Calculated properties

- gaseous P(vinyl), name: vinylphosphorus: G0W0@ωB97X-D3(BJ)//ωB97X-D3(BJ) (remark: not checked against measurements) ionisation energy of occupied level 8, counted from the highest, degenerate levels grouped 25.6 eV
- gaseous Li(Me-amd), name: (N,N'-dimethylacetamidinato)lithium: G0W0@ωB97X-D3(BJ)//ωB97X-D3(BJ) (remark: not checked against measurements) ionisation energy of occupied level 8, counted from the highest, degenerate levels grouped 14.0 eV, ionisation energy of occupied level 9, counted from the highest, degenerate levels grouped 14.9 eV, ionisation energy of occupied level 10, counted from the highest, degenerate levels grouped 15.2 eV, ionisation energy of occupied level 11, counted from the highest, degenerate levels grouped 15.6 eV, ionisation energy of occupied level 12, counted from the highest, degenerate levels grouped 16.4 eV, ionisation energy of occupied level 13, counted from the highest, degenerate levels grouped 20.5 eV
- gaseous AlPhCl2, name: dichloro(phenyl)aluminium: G0W0@ωB97X-D3(BJ)//ωB97X-D3(BJ) (remark: not checked against measurements) ionisation energy of occupied level 8, counted from the highest, degenerate levels grouped 12.9 eV, ionisation energy of occupied level 9, counted from the highest, degenerate levels grouped 13.4 eV, ionisation energy of occupied level 10, counted from the highest, degenerate levels grouped 13.9 eV, ionisation energy of occupied level 11, counted from the highest, degenerate levels grouped 14.7 eV, ionisation energy of occupied level 12, counted from the highest, degenerate levels grouped 15.1 eV, ionisation energy of occupied level 13, counted from the highest, degenerate levels grouped 15.2 eV
- gaseous GaMe2I, name: iododimethylgallium: G0W0@ωB97X-D3(BJ)//ωB97X-D3(BJ) (remark: not checked against measurements) ionisation energy of occupied level 8, counted from the highest, degenerate levels grouped 22.3 eV, ionisation energy of occupied level 9, counted from the highest, degenerate levels grouped 26.4 eV
- gaseous InCl2(hmds), name: (bis(trimethylsilyl)amido)dichloroindium: G0W0@ωB97X-D3(BJ)//ωB97X-D3(BJ) (remark: not checked against measurements) ionisation energy of occupied level 8, counted from the highest, degenerate levels grouped 12.4 eV, ionisation energy of occupied level 9, counted from the highest, degenerate levels grouped 12.5 eV, ionisation energy of occupied level 10, counted from the highest, degenerate levels grouped 13.8 eV, ionisation energy of occupied level 11, counted from the highest, degenerate levels grouped 14.1 eV, ionisation energy of occupied level 12, counted from the highest, degenerate levels grouped 14.5 eV, ionisation energy of occupied level 13, counted from the highest, degenerate levels grouped 14.9 eV
- gaseous In(EtCp)Me2, name: (ethylcyclopentadienyl)dimethylindium: G0W0@ωB97X-D3(BJ)//ωB97X-D3(BJ) (remark: not checked against measurements) ionisation energy of occupied level 8, counted from the highest, degenerate levels grouped 13.9 eV, ionisation energy of occupied level 9, counted from the highest, degenerate levels grouped 14.5 eV, ionisation energy of occupied level 10, counted from the highest, degenerate levels grouped 15.2 eV, ionisation energy of occupied level 11, counted from the highest, degenerate levels grouped 16.3 eV, ionisation energy of occupied level 12, counted from the highest, degenerate levels grouped 17.1 eV, ionisation energy of occupied level 13, counted from the highest, degenerate levels grouped 17.6 eV
- gaseous PH2(vinyl), name: vinylphosphine: G0W0@ωB97X-D3(BJ)//ωB97X-D3(BJ) (remark: not checked against measurements) ionisation energy of occupied level 8, counted from the highest, degenerate levels grouped 21.0 eV, ionisation energy of occupied level 9, counted from the highest, degenerate levels grouped 24.8 eV
- gaseous ZnCl2, name: zinc dichloride: G0W0@ωB97X-D3(BJ)//ωB97X-D3(BJ) (remark: not checked against measurements) ionisation energy of occupied level 8, counted from the highest, degenerate levels grouped 25.4 eV
- gaseous SiCl3Br, name: bromotrichlorosilane: G0W0@ωB97X-D3(BJ)//ωB97X-D3(BJ) (remark: not checked against measurements) ionisation energy of occupied level 8, counted from the highest, degenerate levels grouped 24.8 eV, ionisation energy of occupied level 9, counted from the highest, degenerate levels grouped 25.8 eV, ionisation energy of occupied level 10, counted from the highest, degenerate levels grouped 27.0 eV
- gaseous Ga(NEt2), name: (diethylamido)gallium: G0W0@ωB97X-D3(BJ)//ωB97X-D3(BJ) (remark: not checked against measurements) ionisation energy of occupied level 8, counted from the highest, degenerate levels grouped 15.3 eV, ionisation energy of occupied level 9, counted from the highest, degenerate levels grouped 15.9 eV, ionisation energy of occupied level 10, counted from the highest, degenerate levels grouped 16.0 eV, ionisation energy of occupied level 11, counted from the highest, degenerate levels grouped 19.3 eV, ionisation energy of occupied level 12, counted from the highest, degenerate levels grouped 20.2 eV, ionisation energy of occupied level 13, counted from the highest, degenerate levels grouped 22.8 eV
- gaseous GaCl3(CO), name: carbonyltrichlorogallium: G0W0@ωB97X-D3(BJ)//ωB97X-D3(BJ) (remark: not checked against measurements) ionisation energy of occupied level 8, counted from the highest, degenerate levels grouped 21.3 eV, ionisation energy of occupied level 9, counted from the highest, degenerate levels grouped 24.7 eV, ionisation energy of occupied level 10, counted from the highest, degenerate levels grouped 25.5 eV, ionisation energy of occupied level 11, counted from the highest, degenerate levels grouped 28.0 eV, ionisation energy of occupied level 12, counted from the highest, degenerate levels grouped 28.1 eV, ionisation energy of occupied level 13, counted from the highest, degenerate levels grouped 37.7 eV